Q: What does rev-vdW-DF2 give for the reaction AlH3(N(CH3)3)* → AlH3* + N(CH3)3* on Al/Ni-terminated NiAl(110) precovered with 3.0 (EtCp) per nm² (lateral cell area: 1.64 nm²) (remark: this method missed its lab check on clean surfaces' barriers; the layer rearranges into a higher form than its reference, and a lower one may exist; only an estimate, as no saddle converged; the clean surface's cell may differ in width; the clean surface's value is doubtful)?
A: The transition-state energy relative to that on the clean surface, both referenced to the gas phase is 0.64 eV.